{"compound": "N-for-O substitution with extra H near the interface of a-SiO₂ capping a-InGaZnO₄ (model 2)", "system": "1.8 Å into the amorphous SiO2 from interface 1", "method": "DFT (r2SCAN)", "remark": "one site in one model; the passivant doesn't stay bonded at the defect; not checked against measurements", "binding energy (positive if bound) relative to a free H atom (charge +2 before and after) [eV]": 4.15, "binding energy (positive if bound) relative to a free H atom (charge +1 before and after) [eV]": 4.23}
{"compound": "Cu_Ga with added H near the a-Al₂O₃/a-InGaZnO₄ interface", "system": "1.9 Å into the amorphous InGaZnO4 from interface 1", "method": "HISS", "remark": "one site in one model; an unsure charge correction; not checked against measurements", "binding energy (positive if bound) relative to a free H atom (charge -1 before and after) [eV]": 3.27, "binding energy (positive if bound) relative to a free H atom (Fermi level at the CBM of amorphous InGaZnO4) [eV]": 3.27}
{"compound": "SiO2 on Si(001) (model 3)", "system": "Si dangling bond (backed by three Si, a model of the Pb1 centre) with added H near the interface, 1.1 Å into the Si from interface 1", "method": "hybrid DFT (HSE06)", "remark": "one site in one model; a lower structure may be missing; this method missed its lab check", "binding energy (positive if bound) relative to a free H atom (charge 0 before and after) [eV]": 3.31, "binding energy (positive if bound) relative to a free H atom (Fermi level at the VBM of Si) [eV]": 3.19, "binding energy (positive if bound) relative to a free H atom (Fermi level at mid-gap of Si) [eV]": 3.31, "binding energy (positive if bound) relative to a free H atom (Fermi level at the CBM of Si) [eV]": 3.27}
{"compound": "O dangling bond (backed by one Si) with added H near the interface of SiO2 on the polar faces of 4H-SiC", "system": "3.3 Å into the amorphous SiO2 from interface 1, the Si face, (0001), of 4H-SiC against SiO2", "method": "hybrid DFT (HSE06)", "remark": "one site in one model; a lower structure may be missing; this method missed its lab check", "binding energy (positive if bound) relative to a free H atom (charge 0 before and after) [eV]": 5.54, "binding energy (positive if bound) relative to a free H atom (Fermi level at the VBM of 4H-SiC) [eV]": 5.54, "binding energy (positive if bound) relative to a free H atom (Fermi level at mid-gap of 4H-SiC) [eV]": 5.06, "binding energy (positive if bound) relative to a free H atom (Fermi level at the CBM of 4H-SiC) [eV]": 3.49}